Calculated properties

formula & symmetry & system & functional & result \\
\hline
Ru$_2$CaP$_2$ & I4/mmm & neutral C interstitial defect ($\mathrm{C_{i}}$), 25-atom supercell & r²SCAN & maximum host-atom displacement Δr$_{max}$ 0.335 angstrom \\
ReWSe$_4$ & Pmmn & - & HSE06+D3(BJ) & D(E) averaged from about 0.4 eV below to about 0.4 eV above E$_F$ 0.305 states/eV per atom \\